First-principles data

Q: What does optB86b-vdW give for Hf substituting for Ti (site 5 of 5) in Ti7VSi8 [Pmmm] (14.3% Hf)?
A: The density of states within about 0.4 eV of the Fermi level is 0.624 states/eV per atom.

Q: What does LDA give for Al8PbV15C8 [P3m1]?
A: The density of states within about 0.4 eV of the Fermi level is 0.561 states/eV per atom.

Q: What does r²SCAN give for Hf5BN4 [I4/m]?
A: The density of states within about 0.4 eV of the Fermi level is 0.237 states/eV per atom.

Q: What does GGA-PBEsol give for W5Ti3 [C2/m]?
A: The density of states within about 0.4 eV of the Fermi level is 0.965 states/eV per atom.

Task: estimate the MS-B86bl result for B2 RuAl [Pm-3m].
Answer: density of states within about 0.4 eV of the Fermi level 0.752 states/eV per atom

Task: estimate the HSE result for an In_Pd center in AlGa4Pd [I4/mcm] (substitution level 1/4) (remark: doubtful).
Answer: density of states within about 0.4 eV of the Fermi level 0.242 states/eV per atom

Task: estimate the HISS result for an Ir_i⁰ center in In3AgPdIrY3 [P3] (simulation box of 27 atoms).
Answer: density of states within about 0.4 eV of the Fermi level 0.398 states/eV per atom

Q: What does r²SCAN give for a neutral Mn vacancy in Sc2MnAgC [P4/mmm] (30-atom cell) (remark: not the ground state)?
A: The density of states within about 0.4 eV of the Fermi level is 0.511 states/eV per atom, the spin polarisation near the Fermi level is -3.17 %, the net spin moment of the cell is 14.13 μB and the largest spin moment on one atom is 3.220 μB.

Task: estimate the LDA result for NiCoMo2Si2 [R3m].
Answer: density of states within about 0.4 eV of the Fermi level 1.071 states/eV per atom

Task: estimate the r²SCAN result for GaAl3N2Sb2 [Cmm2].
Answer: density of states within about 0.4 eV of the Fermi level 0.203 states/eV per atom

Task: estimate the GGA-PBEsol result for a V_Mg⁰ center in ScY2MgC [P4/mmm] (simulation box of 40 atoms).
Answer: density of states within about 0.4 eV of the Fermi level 0.881 states/eV per atom

Task: estimate the MS0 result for an Au_Zn center (site 2 of 2) in Zn3AgTi12 [P4/mmm] (substitution level 1/6).
Answer: density of states within about 0.4 eV of the Fermi level 1.229 states/eV per atom

Task: estimate the SCAN+rVV10 result for a Sb_Sn center (site 2 of 3) in Sn5Te7 [P-3m1] (substitution level 1/15).
Answer: density of states within about 0.4 eV of the Fermi level 0.488 states/eV per atom

Task: estimate the HSE result for a V_Au⁰ center (site 1 of 4) in Al8Au4CaSi [P4mm] (simulation box of 28 atoms).
Answer: density of states within about 0.4 eV of the Fermi level 0.257 states/eV per atom

Task: estimate the r2SCAN+D4 result for Ag7AuCu [P312].
Answer: density of states within about 0.4 eV of the Fermi level 0.242 states/eV per atom

Task: estimate the r²SCAN result for Al4Co6MoTi [I4/mmm].
Answer: density of states within about 0.4 eV of the Fermi level 0.593 states/eV per atom and energy of mixing from MoCo3Al2 and TiCo3Al2 in the P4/mmm structure 48.42 meV/atom